* LaNO2Ti in I2_12_12_1: DFT (r2SCAN) density 6.29 g/cm3, formation energy ΔEcp relative to the most competing phases -17 meV per atom, cohesive energy (E_coh) 6.81 eV per atom
* AuCd4Pd3 in P4/mmm: DFT (r2SCAN) density 11.52 g/cm3, formation energy ΔEcp relative to the most competing phases 3 meV per atom, cohesive energy (E_coh) 2.90 eV per atom, DOS(EF) 0.32 per eV per atom
* B4CoNp in I4/mmm: DFT (r2SCAN) density 9.41 g/cm3, formation energy ΔEcp relative to the most competing phases -17 meV per atom, cohesive energy (E_coh) 6.17 eV per atom, DOS(EF) 0.45 per eV per atom
* Hg3MoO4 in C2/m: r²SCAN+D4 density 8.37 g/cm3, formation energy ΔEcp relative to the most competing phases 43 meV per atom
* Rb2C2O4 in Cmmm: DFT (r2SCAN) density 3.29 g/cm3, cohesive energy (E_coh) 5.17 eV per atom
* hexagonal Laves phase Be2W, NSP calculation: DFT (r2SCAN) density 10.75 g/cm3, cohesive energy (E_coh) 5.51 eV per atom, DOS(EF) 0.309 per eV per atom; vs measured: Be2W (P63/mmc): density = 10.744 g/cm³ (X-ray density)
* Pd4In3Ga in Pm-3m: DFT (r2SCAN) density 9.04 g/cm3, formation energy ΔEcp relative to the most competing phases 305 meV per atom, cohesive energy (E_coh) 3.59 eV per atom, DOS(EF) 0.38 per eV per atom
* AgF3 in C222_1: DFT (r2SCAN) density 4.88 g/cm3, formation energy ΔEcp relative to the most competing phases 28 meV per atom, cohesive energy (E_coh) 2.51 eV per atom
* NiF4 in I4/mmm: r²SCAN+U density 4.01 g/cm3, formation energy ΔEcp relative to the most competing phases 151 meV per atom, DOS(EF) 0.54 per eV per atom
* Ba4BiO8Pb in Cmmm: DFT (r2SCAN) density 7.18 g/cm3, formation energy ΔEcp relative to the most competing phases 5 meV per atom, cohesive energy (E_coh) 4.79 eV per atom, DOS(EF) 0.12 per eV per atom
* CuEu2LiSb2 in Pmma: DFT (r2SCAN) density 6.74 g/cm3, formation energy ΔEcp relative to the most competing phases 27 meV per atom, cohesive energy (E_coh) 3.44 eV per atom, DOS(EF) 0.16 per eV per atom
* LaPb12Pt4 in Im-3: DFT (LDA) density 12.57 g/cm3, DOS(EF) 0.52 per eV per atom
* AsCu3Mn3P2 in P-62m: DFT (r2SCAN) density 6.43 g/cm3, formation energy ΔEcp relative to the most competing phases 52 meV per atom, cohesive energy (E_coh) 3.74 eV per atom, DOS(EF) 0.12 per eV per atom
* L12 Rh3Ti: DFT (r2SCAN) density 10.62 g/cm3, formation energy ΔEcp relative to the most competing phases -58 meV per atom, cohesive energy (E_coh) 5.92 eV per atom, DOS(EF) 0.83 per eV per atom; vs measured: density = 10.51 g/cm³
* BaPdSe in P6_3/mmc: DFT-PBE density 6.83 g/cm3, cohesive energy (E_coh) 4.00 eV per atom, DOS(EF) 0.02 per eV per atom
* BaCrSb in P4/nmm: r²SCAN+rVV10 density 5.73 g/cm3, formation energy ΔEcp relative to the most competing phases 110 meV per atom, cohesive energy (E_coh) 3.63 eV per atom, DOS(EF) 0.04 per eV per atom
* B2CY in Pbam: r²SCAN+rVV10 density 4.75 g/cm3, formation energy ΔEcp relative to the most competing phases -13 meV per atom, cohesive energy (E_coh) 6.80 eV per atom, DOS(EF) 0.20 per eV per atom
* KScTe2 in R-3m: DFT (r2SCAN) density 4.32 g/cm3, formation energy ΔEcp relative to the most competing phases -70 meV per atom, cohesive energy (E_coh) 3.84 eV per atom
* LaSe4U2 in I-42d: DFT-PBE density 8.98 g/cm3, formation energy ΔEcp relative to the most competing phases 58 meV per atom, cohesive energy (E_coh) 5.27 eV per atom, DOS(EF) 1.44 per eV per atom
* CrSbSe3 in Pnma: r²SCAN+rVV10 density 5.81 g/cm3, formation energy ΔEcp relative to the most competing phases -24 meV per atom, cohesive energy (E_coh) 3.52 eV per atom
* IrNPU in R-3m: DFT (r2SCAN) density 12.67 g/cm3, formation energy ΔEcp relative to the most competing phases 73 meV per atom, cohesive energy (E_coh) 6.40 eV per atom
* SrYbAuAs in F-43m: DFT-PBE density 8.61 g/cm3, cohesive energy (E_coh) 3.27 eV per atom
* CdCs2I2Te in Imm2: r²SCAN+rVV10 density 4.12 g/cm3, formation energy ΔEcp relative to the most competing phases 190 meV per atom, cohesive energy (E_coh) 2.57 eV per atom
* PrMg5Pt2 in Immm: DFT (r2SCAN) density 6.30 g/cm3, formation energy ΔEcp relative to the most competing phases 22 meV per atom, DOS(EF) 0.48 per eV per atom